formula & system & theory & remark & log10 of the rate per empty site in s⁻¹ for gas-phase reactant at 1 Torr crossing the barrier at 25 °C & log10 of the rate per empty site in s⁻¹ for gas-phase reactant at 1 Torr crossing the barrier at 250 °C & log10 of the rate per empty site in s⁻¹ for gas-phase reactant at 1 Torr crossing the barrier at 600 °C & log10 of the rate constant (s⁻¹) from the adsorbed state at 25 °C & log10 of the rate constant (s⁻¹) from the adsorbed state at 250 °C \\
\hline
Si(111) capped by a monolayer of F, one on each topmost Si & etch step (*Si)3Si• + C2F6(g) → (*Si)3SiF + CF3(CF2)(g) (the dangling bond taking F from C2F6), periodic surface cell, 1.15 nm² in area & transition-state theory on HSE06-D3(BJ)//r2SCAN+rVV10 with a ωB97M-V cluster correction & r2SCAN+rVV10 missed its lab check on barriers; semilocal DFT tends to lower or remove radicals' barriers & -17.8 & -9.0 & -4.1 & -9.3 & 0.3 \\